First-principles data

| Formula | System | Theory | Remark | Isotropic ¹¹⁵In hyperfine coupling [MHz] | Principal ¹¹⁵In hyperfine value (smallest in size) [MHz] | Principal ¹¹⁵In hyperfine value (middle in size) [MHz] | Principal ¹¹⁵In hyperfine value (largest in size) [MHz] |
|---|---|---|---|---|---|---|---|
| amorphous In-Ga-Zn oxide (In:Ga:Zn = 3:1:2) | In atom (neighbours O at 2.06, 2.16, 2.19, 2.27, 2.36 and 2.60 Å; nearest metal In at 3.40 Å; 4.03 Å from the defect) at an O vacancy (charge +1; the missing O was bonded to 1 In, 1 Ga and 2 Zn; nearest metals In at 1.8 Å, Zn at 2.2 Å, Zn at 2.6 Å, Ga at 3.0 Å and Ga at 3.6 Å) | HSE06 on r²SCAN geometries | not checked against measurements; a learned potential made the glass; this method's Ga and In couplings were 30 to 70% too small in two measured radicals; the isotropic part lacks core polarization; this form is never the stable one in HSE06 | 53.7 | 53.2 | 53.4 | 54.5 |
| In-Ga-Zn oxide (amorphous, 2:1:2 metal atomic ratio) | In atom (neighbours O at 2.14, 2.21, 2.24, 2.26 and 2.26 Å; nearest metal Zn at 2.95 Å; 4.81 Å from the defect) at an O vacancy holding one H (charge 0; as H on metal; the missing O was bonded to 3 In and 1 Ga; nearest metals Ga at 1.8 Å, In at 2.4 Å, In at 2.5 Å, In at 2.6 Å and Ga at 3.4 Å) | LAK on r²SCAN geometries | not checked against measurements; a learned potential made the glass; it may ionize in a larger cell; the isotropic part lacks core polarization; this form is never the stable one in HSE06 | 35.2 | 34.4 | 34.6 | 36.6 |